Task: estimate the HSE06 hybrid DFT result for S6Sr3W (C2/m).
Answer: a-axis length 11.92 Å, lattice parameter b 7.066 Å, unit-cell parameter c 7.197 Å, mass density 4.147 g/cm^3, ⟨d_NN⟩ 2.548 Å and conventional-cell β 122.4 degrees

Task: estimate the r2SCAN+D3(BJ) result for Ga8S3Se5 (P3m1).
Answer: a-axis length 3.689 Å, unit-cell parameter c 31.71 Å, mass density 4.661 g/cm^3, ⟨d_NN⟩ 2.406 Å, shortest S–neighbor distance in the first coordination shell 2.360 Å and first-shell S bond distance (max.) 2.361 Å

Q: What does r2SCAN meta-GGA give for V6CrGe (Pm-3) (at 9 GPa)?
A: The a-axis length is 4.644 Å, the mass density is 7.131 g/cm^3, the ⟨d_NN⟩ is 2.336 Å, the shortest Cr–neighbor distance in the first coordination shell is 2.580 Å, the first-shell Cr bond distance (max.) is 2.580 Å and the volume strain ε_V is -3.945 %.

Q: What does HSE06 hybrid DFT give for IrKS2 (R-3m)?
A: The a-axis length is 3.688 Å, the unit-cell parameter c is 20.30 Å, the mass density is 6.153 g/cm^3 and the ⟨d_NN⟩ is 2.581 Å.